Calculated properties

cesium platinum oxide Cs4PtO4 in I4/m, #87, nitrogen at the oxygen position, site fraction 1/16 by r2SCAN+D3(BJ) => DOS near EF (about ±0.4 eV) 0.680 states/eV per atom
lanthanum zinc titanate(010) slab in P21/c, #14, 11.2 Å thick film by BEEF-vdW => ionisation energy 6.06 eV
Ir2RhAl8, (001) film, about 11 Å thick (on the ordered crystal's own axes) by DFT (PBEsol) => DOS near EF (about ±0.2 eV) 0.326 states/eV per atom
indium(III) phosphide, slab model of the (110) surface, around 10 Å in thickness by HSE06 hybrid DFT => theoretical minimum vertical band gap 1.902 eV
iridium palladium silicide IrPdSi2 in P21/m, #11, (010) surface, 3.5 Å thick film by r2SCAN meta-GGA => surface energy σ 1.72 J/m²
intermetallic SrZnGa in Imm2, #44 by HISS => DOS near EF (about ±0.2 eV) 0.323 states/eV per atom
thallium hexafluoroantimonate(100) slab in C2/m, #12, 3.8 Å thick film by TASK => conduction band minimum below the vacuum level 2.93 eV
intermetallic AuCu in Pm-3m, #221, platinum at the gold position, site fraction 1/16 by HSE06 hybrid DFT => DOS near EF (about ±0.4 eV) 0.226 states/eV per atom
intermetallic AgCu3 in R-3m, #166 by DFT (PBEsol) => C33 237.9 GPa, C44 39.87 GPa, polycrystalline Poisson's ratio ν (Hill average) 0.361, longitudinal sound speed in the polycrystalline material 4.665 km s⁻¹, vt (polycrystal) 2.174 km s⁻¹, Debye temperature derived from elastic moduli 311.2 K
Mg3La2Zn3 in R3m by WC (remark: doubtful: it includes the strain energy of another functional's geometry) => formation energy -0.21 eV atom⁻¹
intermetallic Mg14ZrAl in Amm2, #38 by r2SCAN meta-GGA => DOS near EF (about ±0.4 eV) 0.458 states/eV per atom
intermetallic Y2RhZn6(11-20) slab in P-3m1, #164, 11.1 Å thick film by HSE06 hybrid DFT => DOS near EF (about ±0.2 eV) 0.476 states/eV per atom
intermetallic PdAuIn4(101) slab in P4/mmm, #123, 7.4 Å thick film by DFT (PBEsol) => DOS near EF (about ±0.2 eV) 0.407 states/eV per atom
Mg5RhAg in P4/mmm, Ni substituting for Rh, 1 in 4 by HSE06 hybrid DFT => DOS near EF (about ±0.4 eV) 0.366 states/eV per atom
intermetallic Ti3AuAl2(010) slab in Cmmm, #65, 5.9 Å thick film by MS-PBEl (remark: doubtful: it includes the strain energy of another functional's geometry) => surface energy σ 1.87 J/m²
titanium tantalum niobium nitride Ti2TaNbN4 in I4/mmm, #139 by MACE-MPA-0 (machine-learned potential) (remark: without LO-TO splitting) => highest Γ-point phonon frequency 579 cm-1